Formula	Space group	System	Method	Result
LiFeF3	Cmc21	-	DFT-r2SCAN	net magnetic moment 0.00 μB/atom
BaNiO2	Ima2	-	r2SCAN+U	density 5.66 g/cm³
Ta4ReSb4	I4/m	-	DFT-r2SCAN	bulk modulus 70 GPa
NaLiAl2Te4	I-4	-	DFT-HSE06	volume 32.3 Å³/atom
Y2MnCrO7	Imma	-	DFT-HSE06	net magnetic moment 0.45 μB/atom
TiAlGe	Cmcm	nonmagnetic calculation	DFT-r2SCAN	volume 15.7 Å³/atom
TlLuF6	Amm2	-	optB86b-vdW	volume 11.8 Å³/atom
La3W2N7	I4/mmm	-	DFT-PBE	volume 13.9 Å³/atom
Fr2PdBr2Cl2	I4/mmm	-	r2SCAN+rVV10	largest atomic moment 0.84 μB; magnetisation 0.00 T; lead of parallel spins over the best other order -86 meV per magnetic atom
NaFe2O4	P2/m	-	DFT-r2SCAN	volume 11.5 Å³/atom
CuGeSeI	P3m1	-	r2SCAN+rVV10	formation energy -0.17 eV/atom
Li2InAlF6	P63	-	DFT-r2SCAN	volume 14.6 Å³/atom
CeMg4N4	I4/m	-	DFT-PBE	volume 13.0 Å³/atom
AgAlSiTe4	I-4	-	DFT-r2SCAN	volume 31.3 Å³/atom
MnPO3F	P63mc	gap: HSE06, wavelength: 589, thickness: 500	r2SCAN+rVV10	calculated Kane energy of the transition across the least direct gap 0.02 eV
NaCuCo2O4	P63/mmc	-	DFT-r2SCAN	net magnetic moment 0.00 μB/atom